Simulation summary

Calculations on Ru2GeSn [No. 123] with MACE-MPA-0 (machine-learned potential) yield a bulk modulus of 201 GPa. With SevenNet-0 (machine-learned potential), we obtain for Al2NiRh [No. 123] a bulk modulus of 165 GPa. Calculations on Ti2NiPtAl10 [I4/mmm] with PBEsol yield a bulk modulus of 119 GPa. Calculations on In2Pt3Sb [No. 63] with PET-MAD-S 1.6 (machine-learned potential) yield a bulk modulus of 124 GPa. Calculations on Na3K3AsP2H3 [No. 146] with PET-MAD-S 1.6 (machine-learned potential) yield a bulk modulus of 20 GPa. Calculations on Mg2Zn3Se4Te [R3m] with PBEsol yield a bulk modulus of 53 GPa. Calculations on RhFeSrP2 [No. 119] with PBEsol yield a bulk modulus of 97 GPa. With MACE-MPA-0 (machine-learned potential), we obtain for AlGa5PAs2Sb3 [Cm] a bulk modulus of 55 GPa. With PBEsol, we obtain for KRb4I5 [No. 139] a bulk modulus of 11 GPa. With SevenNet-l3i5 (machine-learned potential), we obtain for AgNi2Sc [No. 123] a bulk modulus of 131 GPa. Calculations on CsCuCdSe2 [Cmme] with PBEsol yield a bulk modulus of 20 GPa. With r²SCAN, we obtain for BaSeP2O8 [No. 12] a bulk modulus of 67 GPa. Calculations on HgZrS2 [No. 166] with PET-MAD-S 1.6 (machine-learned potential) yield a bulk modulus of 17 GPa. With PBEsol, we obtain for SnPb2MgSe4 [No. 12] a bulk modulus of 55 GPa. Calculations on In2Zr6N [No. 225] with PBEsol yield a bulk modulus of 123 GPa. Calculations on Bi2Sc6SbSe3 [No. 12] with PET-MAD-S 1.6 (machine-learned potential) yield a bulk modulus of 65 GPa. With PET-MAD-S 1.6 (machine-learned potential), we obtain for YLu7C3N [Cm] a bulk modulus of 59 GPa. With MACE-MPA-0+D3(BJ) (machine-learned potential), we obtain for CdAg2GeSe2Te2 [No. 42] a bulk modulus of 44 GPa. Calculations on Ni6Ru2Si3Ge [No. 6] with PET-OMat-S (machine-learned potential) yield a bulk modulus of 201 GPa. Calculations on Nb3Ta3B8 [No. 2] with PET-MAD-S 1.6 (machine-learned potential) yield a bulk modulus of 229 GPa. Calculations on FeNi5 [P4/mmm] with PET-OMat-S (machine-learned potential) yield a bulk modulus of 184 GPa. With PBEsol, we obtain for Ga4In3P7 [No. 160] a bulk modulus of 75 GPa. Calculations on AuAgK2S2 [No. 12] with PBEsol yield a bulk modulus of 18 GPa. With EAM (force field), we obtain for Cu2Ni3Co [No. 164] a bulk modulus of 156 GPa. With PET-OMat-S (machine-learned potential), we obtain for La5AgZn4 [P4/mmm] a bulk modulus of 44 GPa. Calculations on W3Ta2C5 [No. 187] with PBEsol yield a bulk modulus of 364 GPa. Calculations on Ti2VSi6 [C222] with SevenNet-0 (machine-learned potential) yield a bulk modulus of 160 GPa. Calculations on Ga3InSe4 [No. 221] with MACE-MPA-0 (machine-learned potential) yield a bulk modulus of 54 GPa. Calculations on IrRu9 [No. 187] with PBEsol yield a bulk modulus of 352 GPa. Calculations on Au3Ba4 [No. 2] with PET-MAD-S 1.6 (machine-learned potential) yield a bulk modulus of 23 GPa. With PET-OMat-S (machine-learned potential), we obtain for AgGa2AsS2 [F222] a bulk modulus of 59 GPa. Calculations on LaAg4Sn [F-43m] with PET-MAD-S 1.6 (machine-learned potential) yield a bulk modulus of 74 GPa.